[PET-MAD-S 1.6 (machine-learned potential)] Ta3P5 (Cmcm), -1.5% biaxial strain in the (010) plane: energy relative to the unstrained structure = 3.617 meV per atom, average in-plane stress (tensile positive) = -1.688 GPa